crystal, system, functional, remark, quadrupole coupling C_Q of ¹¹⁵In [MHz]
InGaZnO4 in the amorphous state, "In atom (bonded to 6 O; 3.96 Å from the defect) at an O vacancy (charge 0; the missing O was bonded to 2 Ga and 1 Zn; nearest metals Ga at 1.6 Å, Ga at 1.6 Å, Zn at 2.0 Å, Zn at 3.8 Å and In at 3.8 Å)", HSE06 on r2SCAN geometries, "such values missed their lab check, which had only other elements; a learned potential made the glass", -274